Calculated properties

gaseous Ru(NMe2)2, name: bis(dimethylamido)ruthenium / binary-encounter-Bethe (BEB) theory on G0W0 levels//ωB97X-D3(BJ) (remark: not checked against measurements) / total cross section for ionization by electron impact at 50 eV 25.0 Å² / total cross section for ionization by electron impact at 70 eV 26.1 Å² / total cross section for ionization by electron impact at 100 eV 25.2 Å² / total cross section for ionization by electron impact at 200 eV 19.9 Å² / total cross section for ionization by electron impact at 500 eV 11.7 Å² / total cross section for ionization by electron impact at 1000 eV 7.06 Å²
gaseous La(NMe2)3, name: tris(dimethylamido)lanthanum / binary-encounter-Bethe (BEB) theory on Hartree-Fock orbitals with an ωB97M-V threshold (remark: not checked against measurements) / total cross section for ionization by electron impact at 50 eV 27.7 Å² / total cross section for ionization by electron impact at 70 eV 29.4 Å² / total cross section for ionization by electron impact at 100 eV 28.6 Å² / total cross section for ionization by electron impact at 200 eV 22.6 Å² / total cross section for ionization by electron impact at 500 eV 13.2 Å² / total cross section for ionization by electron impact at 1000 eV 8.01 Å²
gaseous MnCp(CO)(PF3), name: carbonyl(cyclopentadienyl)(trifluorophosphine)manganese / binary-encounter-Bethe (BEB) theory on G0W0 levels//ωB97X-D3(BJ) (remark: not checked against measurements; a ground state's spin is unsure) / total cross section for ionization by electron impact at 50 eV 22.1 Å² / total cross section for ionization by electron impact at 70 eV 24.3 Å² / total cross section for ionization by electron impact at 100 eV 24.7 Å² / total cross section for ionization by electron impact at 200 eV 21.0 Å² / total cross section for ionization by electron impact at 500 eV 13.2 Å² / total cross section for ionization by electron impact at 1000 eV 8.19 Å²
gaseous YCp2(SiH3), name: bis(cyclopentadienyl)(silyl)yttrium / binary-encounter-Bethe (BEB) theory on Hartree-Fock orbitals with an ωB97M-V threshold (remark: not checked against measurements) / total cross section for ionization by electron impact at 50 eV 29.2 Å² / total cross section for ionization by electron impact at 70 eV 30.3 Å² / total cross section for ionization by electron impact at 100 eV 29.0 Å² / total cross section for ionization by electron impact at 200 eV 22.5 Å² / total cross section for ionization by electron impact at 500 eV 13.0 Å² / total cross section for ionization by electron impact at 1000 eV 7.83 Å²